Calculated properties

| Formula | Symmetry | Theory | Remark | Energy relative to the composition-weighted average of NaLaHf2O6 and NaLaZr2O6 in their I-42m forms [meV per atom] |
|---|---|---|---|---|
| NaLaHfZrO6 | I-4, no. 82 | r²SCAN | doubtful: the cell and its end members may not have kept one structure | 0.385 |